First-principles data

| formula | symmetry | functional | calculated band gap [eV] |
|---|---|---|---|
| orthorhombic TlIrTeO6 | Imma, no. 74 | HSE | 1.33 |